wurtzite AlN with Zn on 12.5% of the cation sites and W on 4.17% of the cation sites, stress-free, one quasi-random Al40Zn6W2N48 cell, single domain | GGA-PBEsol (remark: the same calculation in r2SCAN+rVV10 missed its lab check) | piezoelectric constant d33 7.8 pm/V | piezoelectric constant d31 -3.1 pm/V | piezoelectric constant d15 -3.3 pm/V | piezoelectric constant d33,f of a clamped film (along c) 5.56 pm/V
polar orthorhombic (Pca21) HfO2 with Sc on 3.12% of the cation sites and Ta on 3.12% of the cation sites, stress-free, one quasi-random Hf30ScTaO64 cell, single domain, axis 1 the long one and 3 along the polarization as counted from fluorite | r²SCAN+rVV10 (remark: not checked against measurements) | piezoelectric constant d33 -2.0 pm/V | piezoelectric constant d31 -2.7 pm/V | piezoelectric constant d32 -1.8 pm/V | piezoelectric constant d15 -2.5 pm/V | piezoelectric constant d24 6.5 pm/V | piezoelectric constant d33,f of a clamped film (along c) -3.41 pm/V
polar orthorhombic HfO₂ (space group Pca2_1) with 12.5% of the cations replaced by Al and 6.25% of the anions replaced by F, fully relaxed (zero stress), one Hf₂₈Al₄O₆₀F₄ SQS realization, single ferroelectric domain, Voigt axes 1 ∥ long lattice vector and 3 ∥ P counted from fluorite | GGA-PBEsol (remark: not checked against measurements; a more distorted form of the stress-free polar phase is lower; uncertain, as one strain is very soft) | piezoelectric constant d33 -1.5 pm/V | piezoelectric constant d31 -9.7 pm/V | piezoelectric constant d32 -2.0 pm/V | piezoelectric constant d15 -9.2 pm/V | piezoelectric constant d24 6.0 pm/V
wurtzite GaN with Mg on 4.17% of the cation sites and Hf on 4.17% of the cation sites, stress-free, one quasi-random Ga44Mg2Hf2N48 cell, single domain | GGA-PBEsol (remark: the same calculation in r2SCAN+rVV10 missed its lab check) | piezoelectric constant d33 3.6 pm/V | piezoelectric constant d31 -1.8 pm/V | piezoelectric constant d15 -3.4 pm/V | piezoelectric constant d33,f of a clamped film (along c) 2.61 pm/V
HfO₂ (polar orthorhombic, Pca2_1) co-doped with Al on 6.25% and Ti on 3.12% of cation sites, with charge-compensating vacancies on 1.56% of the O sublattice, fully relaxed (zero stress), one Hf₂₉Al₂TiO₆₃ SQS realization, single ferroelectric domain, Voigt axes 1 ∥ long lattice vector and 3 ∥ P counted from fluorite | r²SCAN+rVV10 (remark: not checked against measurements; uncertain, as one strain is very soft) | piezoelectric constant d33 -1.9 pm/V | piezoelectric constant d31 -5.4 pm/V | piezoelectric constant d32 -2.3 pm/V | piezoelectric constant d15 -5.9 pm/V | piezoelectric constant d24 12.1 pm/V
calcium-doped Hf₀.₂₅Zr₀.₇₅O₂ in the polar Pca2_1 phase, Ca on 3.12% of cation sites with compensating V_O on 1.56% of O sites, fully relaxed (zero stress), one Zr₂₄Hf₇CaO₆₃ SQS realization, single ferroelectric domain, Voigt axes 1 ∥ long lattice vector and 3 ∥ P counted from fluorite | GGA-PBEsol (remark: not checked against measurements) | piezoelectric constant d33 -2.1 pm/V | piezoelectric constant d31 -1.6 pm/V | piezoelectric constant d32 -3.2 pm/V | piezoelectric constant d15 -2.6 pm/V | piezoelectric constant d24 8.9 pm/V | piezoelectric constant d33,f of a clamped film (along c) -3.70 pm/V
Al₀.₆₇Sc₀.₃₃N (wurtzite), O content 12.5% of anion sites, compensating cation vacancies 4.17% of cation sites, zero external stress, random alloy modelled by one Al₃₀Sc₁₆N₄₂O₆ SQS, no domain walls | GGA-PBEsol (remark: the same calculation in r2SCAN+rVV10 missed its lab check) | piezoelectric constant d33 29.4 pm/V | piezoelectric constant d31 -10.1 pm/V | piezoelectric constant d15 -2.4 pm/V | piezoelectric constant d33,f of a clamped film (along c) 15.46 pm/V
wurtzite GaN with Zn on 25% of the cation sites and Ti on 25% of the cation sites, stress-free, one quasi-random Ga24Zn12Ti12N48 cell, single domain | GGA-PBEsol (remark: the same calculation in r2SCAN+rVV10 missed its lab check) | piezoelectric constant d33 6.0 pm/V | piezoelectric constant d31 -2.7 pm/V | piezoelectric constant d15 -3.0 pm/V | piezoelectric constant d33,f of a clamped film (along c) 3.76 pm/V
wurtzite-type GaN with beryllium substituted on 12.5% and silicon on 12.5% of the cation sites, zero external stress, random alloy modelled by one Ga₃₆Be₆Si₆N₄₈ SQS, no domain walls | DFT-LDA (remark: the same calculation in r2SCAN+rVV10 missed its lab check) | piezoelectric constant d33 2.2 pm/V | piezoelectric constant d31 -1.2 pm/V | piezoelectric constant d15 -2.7 pm/V | piezoelectric constant d33,f of a clamped film (along c) 1.62 pm/V
wurtzite AlN doped with 50% Lu on the cation sites, zero external stress, random alloy modelled by one Al₂₄Lu₂₄N₄₈ SQS, no domain walls | r²SCAN (remark: the same calculation in r2SCAN+rVV10 missed its lab check) | piezoelectric constant d33 37.2 pm/V | piezoelectric constant d31 -15.1 pm/V | piezoelectric constant d15 -1.5 pm/V | piezoelectric constant d33,f of a clamped film (along c) 15.26 pm/V
wurtzite Al₀.₇₅Sc₀.₂₅N with 4.17% Be on the cation sublattice and 4.17% O on the anion sublattice, zero external stress, random alloy modelled by one Al₃₄Sc₁₂Be₂N₄₆O₂ SQS, no domain walls | HSE (remark: the same calculation in r2SCAN+rVV10 missed its lab check) | piezoelectric constant d33 15.9 pm/V | piezoelectric constant d31 -5.8 pm/V | piezoelectric constant d15 -2.3 pm/V | piezoelectric constant d33,f of a clamped film (along c) 9.72 pm/V
wurtzite-type GaN with magnesium substituted on 25% and zirconium on 25% of the cation sites, zero external stress, random alloy modelled by one Ga₂₄Mg₁₂Zr₁₂N₄₈ SQS, no domain walls | GGA-PBEsol (remark: the same calculation in r2SCAN+rVV10 missed its lab check) | piezoelectric constant d33 35.0 pm/V | piezoelectric constant d31 -12.1 pm/V | piezoelectric constant d15 -3.9 pm/V | piezoelectric constant d33,f of a clamped film (along c) 17.77 pm/V